tetragonal NaSe2 (I-42d)
functional: r2SCAN+rVV10
band-gap shift per unit pressure: -21.9 meV/GPa
theoretical bandgap volume deformation potential αV: 0.50 eV
theoretical logarithmic volume derivative of the minimum direct bandgap: 0.43 eV
bulk modulus: 23.0 GPa

monoclinic C14H11KO4 (C2/c)
functional: r2SCAN+rVV10
band-gap shift per unit pressure: -210 meV/GPa
theoretical bandgap volume deformation potential αV: 2.75 eV
theoretical logarithmic volume derivative of the minimum direct bandgap: 2.08 eV
bulk modulus: 13.1 GPa

triclinic (C6H10N2)Cl2 (P-1)
functional: r2SCAN+rVV10
band-gap shift per unit pressure: -85.7 meV/GPa
theoretical bandgap volume deformation potential αV: 1.61 eV
theoretical logarithmic volume derivative of the minimum direct bandgap: 0.75 eV
bulk modulus: 18.8 GPa

tetragonal F6NbTi (I4/mmm)
functional: r2SCAN+U
band-gap shift per unit pressure: -12.3 meV/GPa
theoretical bandgap volume deformation potential αV: 1.22 eV
theoretical logarithmic volume derivative of the minimum direct bandgap: 1.00 eV
volume dependence of the magnetic moment, ∂ln m/∂ln V: 0.05
bulk modulus: 99.1 GPa